Computed values

Formula; Case; Functional; Remark; Quadrupole coupling C_Q of ⁶⁷Zn [MHz]
amorphous gallium zinc oxide with an atomic Ga:Zn ratio of 1:5; "Zn atom (bonded to 4 O; 2.98 Å from the defect) at interstitial H (charge -1; as a hydroxyl; nearest metals Zn at 2.4 Å, Zn at 2.5 Å, Zn at 2.6 Å, Zn at 2.6 Å and Zn at 2.8 Å)"; LAK on r2SCAN geometries; "such values missed their lab check; a learned potential made the glass; it may ionize in a larger cell; metals trap two of the electrons, and in HSE06 such forms are almost never as stable as charge +1; includes a lasting rearrangement of the glass"; 20.7